First-principles data

## a free-standing (101) film of 8 cation layers cut from polar orthorhombic (Pca21) ZrO2, polar axis c, at +3% biaxial strain, with 1 × (OH⁻ added on the positive face and H⁺ added on the negative face) per 39 Å² cell
HSE06 on r²SCAN+rVV10 geometries results
remark: not checked against measurements
surface energy γ (mean of both faces, relative to the equally strained crystal and free H2O at 0 K): 1.09 J/m^2
energy relative to the bulk monoclinic (P21/c) phase without strain and free H2O at 0 K: 461.2 meV per cation
E_bulk(parent crystal, same strain) − E_bulk(monoclinic P21/c, unstrained): 126.2 meV per cation
total-energy change per pair of compensating surface charges, relative to the bare film, with H2O consumed (negative if favored): -2.033 eV